Simulation summary

We ran BEEF-vdW on Zr4Pt2NiPd [P1] (P1 order with 67% unlike pairs) (remark: doubtful: it includes the strain energy of another functional's geometry) and found that its E_form is -0.78 eV atom⁻¹. When Hg3ZrSe2Br6 [P21/c] is calculated with r2SCAN, the E_form is -1.03 eV atom⁻¹.